We ran r2SCAN on Cs₂SrSnGeSe₄ (Cm) and found that its Sn–neighbour distance averaged over the 3 closest atoms is 2.752 angstrom and its Ge–neighbour distance averaged over the 3 closest atoms is 2.595 angstrom.
When SnGe₃O₄ (P1) is calculated with r2SCAN+rVV10, the Sn–neighbour distance averaged over the 3 closest atoms is 2.166 angstrom.
We ran r2SCAN on cesium strontium tin selenide (Cs₂SrSn₂Se₄) (C2/m) and found that its Sn–neighbour distance averaged over the 3 closest atoms is 2.747 angstrom.
When tin oxide (Sn₃O₄) (P2₁/c) is calculated with r2SCAN+rVV10, the Sn–neighbour distance averaged over the 3 closest atoms is 2.088 angstrom.